First-principles data

Compound, Symmetry, Theory, Result
Ti5Te6Se2, C2/m, r2SCAN+rVV10, mean Bader basin volume (Ti) 11.1 Å³; mean Bader basin volume (Te) 34.6 Å³; mean Bader basin volume (Se) 30.1 Å³
BaLaScO4, I4mm, r2SCAN, quadrupole coupling size (La) 71.2 MHz; highest NQR line (La) 15.3 MHz; field gradient Vzz (Sc) 4.02 ×10²¹ V/m²; field gradient's asymmetry (Sc) 0.00; quadrupole coupling size (Sc) 21.4 MHz; highest NQR line (Sc) 4.58 MHz